First-principles data

ZnSb2O3Cl2 (space group Pnma); r2SCAN+D4; ΔHf -1.46 eV/atom
tetragonal AlAsO4 (space group I41md, No. 109); DFT (PBE); mass density 4.91 g/cm^3; formation energy ΔEcp relative to the most competing phases 74 meV/atom; cohesive energy (E_coh) 5.05 eV/atom; vs measured: AlAsO4 (alarsite, P3121): density = 3.32 g/cm³
tetragonal LaBeN2 (space group I-42d, No. 122); r2SCAN meta-GGA; calculated energy band gap 0.00 eV
tetragonal Rb4BaAs2Se (space group I4/mcm, No. 140); r2SCAN+rVV10; electron density-of-states effective mass 0.71 m₀; m*e along the lightest axis 0.30 m₀; electron effective mass in the heaviest direction 1.29 m₀; splitting between the lowest and next conduction bands at the conduction band minimum 1.00 eV; density of states effective mass of holes mdh 2.39 m₀; hole effective mass in the lightest direction 0.38 m₀
tetragonal Pt5CdSb (space group P4/mmm, No. 123); isotropic Eliashberg theory in PBEsol; Tc (isotropic Migdal–Eliashberg) 0.0 K
Zr2Ir2SbAs (space group P-4m2); r2SCAN+rVV10; electron density-of-states effective mass 0.23 m₀; m*e along the lightest axis 0.23 m₀; electron effective mass in the heaviest direction 0.30 m₀; splitting between the lowest and next conduction bands at the conduction band minimum 0.56 eV; density of states effective mass of holes mdh 1.80 m₀; hole effective mass in the lightest direction 0.56 m₀
rhombohedral GeTe; rev-vdW-DF2; mass density 6.03 g/cm^3; formation energy ΔEcp relative to the most competing phases -60 meV/atom; vs measured: density = 6.14 g/cm³
Mg3AsCl3 (space group Pm-3m); r2SCAN+rVV10; net spin moment 0.00 μB/atom